DFT results

Task: estimate the PBEsol result for LaYAl2 [Amm2] (on the lattice of LaYGa2).
Answer: resistivity at 300 K 94.9 μΩ cm

Task: estimate the MS-B86bl result for Ir<sub>3</sub>Rb<sub>2</sub>CsS<sub>6</sub> [Cm] (+1% biaxial strain in the (001) plane).
Answer: energy relative to the unstrained cell 2.403 meV/atom and mean in-plane stress, positive in tension 1.815 GPa